Au2Er5Sb in #140; r²SCAN; elastic constant (C11): 107 GPa; elastic constant (C12): 57.9 GPa; elastic constant (C13): 59.7 GPa; elastic constant (C33): 97.6 GPa; elastic constant (C44): 45.5 GPa; elastic constant (C66): 19.9 GPa
Zn6MgY5 in #71; r²SCAN; elastic constant (C11): 115 GPa; elastic constant (C12): 41.7 GPa; elastic constant (C13): 29.0 GPa; elastic constant (C22): 102 GPa; elastic constant (C23): 44.9 GPa; elastic constant (C33): 111 GPa
Ba5SrIn6 in Immm; r²SCAN; elastic constant (C11): 48.2 GPa; elastic constant (C12): 17.9 GPa; elastic constant (C13): 6.5 GPa; elastic constant (C22): 33.6 GPa; elastic constant (C23): 16.2 GPa; elastic constant (C33): 52.4 GPa
AlGaZn3Se6 in #146; r²SCAN; elastic constant (C15): -0.1 GPa
Pt3NiY2Ge4 in #115; r²SCAN; elastic constant (C11): 175 GPa; elastic constant (C12): 101 GPa; elastic constant (C13): 140 GPa; elastic constant (C33): 173 GPa; elastic constant (C44): 43.1 GPa; elastic constant (C66): 25.6 GPa
RbNpS2O8 in #14; r²SCAN; elastic constant (C46): 9.1 GPa
Sc2BaF8 in #5; r²SCAN; elastic constant (C11): 81.7 GPa; elastic constant (C12): 36.1 GPa; elastic constant (C13): 26.8 GPa; elastic constant (C22): 74.5 GPa; elastic constant (C23): 35.3 GPa; elastic constant (C33): 84.8 GPa
Pd5Se4 in #14; r²SCAN; elastic constant (C11): 159 GPa; elastic constant (C12): 103 GPa; elastic constant (C13): 81.7 GPa; elastic constant (C22): 120 GPa; elastic constant (C23): 97.1 GPa; elastic constant (C33): 155 GPa
LiCa3Si2N5 in C2/c; r²SCAN; elastic constant (C46): 6.8 GPa
NiMn5P6O24 in #146; r²SCAN+U; elastic constant (C11): 174 GPa; elastic constant (C12): 34.4 GPa; elastic constant (C13): 73.9 GPa; elastic constant (C33): 216 GPa; elastic constant (C44): 62.5 GPa; elastic constant (C14): -2.9 GPa
C14H15ClO2S in #2; r²SCAN+rVV10; elastic constant (C44): 4.9 GPa; elastic constant (C55): 10.0 GPa; elastic constant (C66): 7.0 GPa; elastic constant (C14): -1.7 GPa; elastic constant (C15): -3.8 GPa; elastic constant (C16): 0.1 GPa
C14H13N3OS in #2; r²SCAN+rVV10; elastic constant (C24): 1.1 GPa; elastic constant (C25): -3.4 GPa; elastic constant (C26): -4.6 GPa; elastic constant (C34): 3.5 GPa; elastic constant (C35): 1.4 GPa; elastic constant (C36): -0.4 GPa
Ca2CuSi3 in Fmmm; r²SCAN; elastic constant (C44): 40.9 GPa; elastic constant (C55): 79.9 GPa; elastic constant (C66): 40.5 GPa
Sn5Mg4Ca in #123; r²SCAN (remark: elastically unstable); elastic constant (C11): 30.5 GPa; elastic constant (C12): 66.6 GPa; elastic constant (C13): 42.6 GPa; elastic constant (C33): 61.7 GPa; elastic constant (C44): 6.6 GPa; elastic constant (C66): 11.9 GPa
Mg4Ca3Si4 in #71; r²SCAN; elastic constant (C44): 46.6 GPa; elastic constant (C55): 39.0 GPa; elastic constant (C66): 57.2 GPa
C12H16BN6NaS3 in #2; r²SCAN+rVV10; elastic constant (C24): 0.3 GPa; elastic constant (C25): 0.3 GPa; elastic constant (C26): -7.7 GPa; elastic constant (C34): 2.1 GPa; elastic constant (C35): 2.9 GPa; elastic constant (C36): 0.0 GPa
SrMn3P3O12 in #74; r²SCAN+U; elastic constant (C11): 196 GPa; elastic constant (C12): 79.2 GPa; elastic constant (C13): 67.1 GPa; elastic constant (C22): 162 GPa; elastic constant (C23): 61.1 GPa; elastic constant (C33): 188 GPa
Co2YLaO6 in #26; r²SCAN+U; elastic constant (C44): 127 GPa; elastic constant (C55): 116 GPa; elastic constant (C66): 102 GPa
wolframite-type ReMnO4; r²SCAN+U; elastic constant (C11): 182 GPa; elastic constant (C12): 93.5 GPa; elastic constant (C13): 95.7 GPa; elastic constant (C22): 197 GPa; elastic constant (C23): 86.8 GPa; elastic constant (C33): 235 GPa
Bi8Te9 in #166; r²SCAN+rVV10; elastic constant (C11): 71.8 GPa; elastic constant (C12): 20.0 GPa; elastic constant (C13): 21.1 GPa; elastic constant (C33): 34.2 GPa; elastic constant (C44): 22.6 GPa; elastic constant (C14): -12.1 GPa
V3S in P42/nbc; r²SCAN; elastic constant (C11): 315 GPa; elastic constant (C12): 161 GPa; elastic constant (C13): 156 GPa; elastic constant (C33): 358 GPa; elastic constant (C44): 99.6 GPa; elastic constant (C66): 145 GPa
NiMg4O5 in #12; r²SCAN+U; elastic constant (C46): 11.1 GPa
FeLiSiO4 in #7; r²SCAN+U; elastic constant (C46): -0.4 GPa
niobium tetratelluride in #130; r²SCAN+rVV10; elastic constant (C11): 85.5 GPa; elastic constant (C12): 27.7 GPa; elastic constant (C13): 12.4 GPa; elastic constant (C33): 103 GPa; elastic constant (C44): 14.8 GPa; elastic constant (C66): 38.3 GPa